{"formula": "F1 Gd1 O1", "sg": "P4/nmm", "xc": "GGA-PBEsol", "lattice constant a [Å]": 3.432, "lattice constant c [Å]": 6.116, "density [g/cm³]": 8.862, "mean distance to the nearest neighbour [Å]": 2.301, "experimental value": "F1 Gd1 O1 (phase not stated): density = 7.67 g/cm³"}
{"formula": "Au4Ag2ZnCd", "sg": "I4/mmm", "case": "+2% uniaxial strain along [110]", "xc": "r²SCAN", "lattice constant a [Å]": 4.231, "lattice constant c [Å]": 15.50, "density [g/cm³]": 14.15, "mean distance to the nearest neighbour [Å]": 2.849, "shortest distance from Zn to its first shell of neighbours [Å]": 2.829, "longest distance from Zn to its first shell of neighbours [Å]": 3.028}
{"formula": "Ba1 Ca2 O1 P2 Sr1", "sg": "I4mm", "case": "under uniaxial strain of +0.5% in the [001] direction", "xc": "HSE", "lattice constant a [Å]": 4.596, "lattice constant c [Å]": 16.37, "density [g/cm³]": 3.680, "mean distance to the nearest neighbour [Å]": 2.670, "shortest distance from P to its first shell of neighbours [Å]": 3.092, "longest distance from P to its first shell of neighbours [Å]": 3.386}
{"formula": "Ga2 Na2 O1 Se3", "sg": "C2", "case": "under uniaxial strain of -0.5% in the [010] direction", "xc": "r²SCAN", "lattice constant a [Å]": 10.47, "lattice constant b [Å]": 6.353, "lattice constant c [Å]": 6.143, "density [g/cm³]": 4.085, "mean distance to the nearest neighbour [Å]": 2.197, "shortest distance from Se to its first shell of neighbours [Å]": 2.393}
{"formula": "NaAlP2Se3S3", "sg": "P1", "xc": "HSE06+D3", "lattice constant a [Å]": 6.218, "lattice constant b [Å]": 6.233, "lattice constant c [Å]": 7.057, "density [g/cm³]": 3.230, "mean distance to the nearest neighbour [Å]": 2.199}
{"formula": "Ge1 Sb1 Sc1 Te4", "sg": "R3m", "case": "(0001) biaxial strain, ε = -1.5%", "xc": "r²SCAN+rVV10", "lattice constant a [Å]": 4.110, "lattice constant c [Å]": 42.59, "density [g/cm³]": 5.995, "mean distance to the nearest neighbour [Å]": 2.880, "shortest distance from Ge to its first shell of neighbours [Å]": 2.793, "longest distance from Ge to its first shell of neighbours [Å]": 2.793}
{"formula": "C40 CrSi2", "xc": "HSE", "lattice constant a [Å]": 4.351, "lattice constant c [Å]": 6.280, "density [g/cm³]": 5.234, "mean distance to the nearest neighbour [Å]": 2.440, "shortest distance from Si to its first shell of neighbours [Å]": 2.439, "longest distance from Si to its first shell of neighbours [Å]": 2.516, "experimental value": "a = 4.424, c = 6.347 Å (single crystal, XRD), density = 4910 kg/m³ (C40)"}
{"formula": "Ag1 Rh2 Sn1", "sg": "Fm-3m", "xc": "r²SCAN", "lattice constant a [Å]": 6.332, "density [g/cm³]": 11.31, "mean distance to the nearest neighbour [Å]": 2.742}
{"formula": "Al1 Pd2 Pt1", "sg": "Fmmm", "xc": "r²SCAN", "lattice constant a [Å]": 7.552, "lattice constant b [Å]": 7.719, "lattice constant c [Å]": 8.033, "density [g/cm³]": 12.34, "mean distance to the nearest neighbour [Å]": 2.559}
{"formula": "Al3 Ga1 N4", "sg": "P3m1", "case": "under an applied pressure of 15 GPa", "xc": "r²SCAN", "lattice constant a [Å]": 3.062, "lattice constant c [Å]": 9.845, "density [g/cm³]": 4.293, "mean distance to the nearest neighbour [Å]": 1.859, "shortest distance from Ga to its first shell of neighbours [Å]": 1.886, "longest distance from Ga to its first shell of neighbours [Å]": 1.927}
{"formula": "Au1 Ta5", "sg": "Cmmm", "xc": "r²SCAN", "lattice constant a [Å]": 4.631, "lattice constant b [Å]": 13.48, "lattice constant c [Å]": 3.407, "density [g/cm³]": 17.20, "mean distance to the nearest neighbour [Å]": 2.808}
{"formula": "I2 O2 Sr2 Zn1", "sg": "C2/m", "xc": "r²SCAN", "lattice constant a [Å]": 11.71, "lattice constant b [Å]": 4.189, "lattice constant c [Å]": 8.477, "density [g/cm³]": 4.980, "mean distance to the nearest neighbour [Å]": 2.429, "β of the conventional cell [°]": 122.4}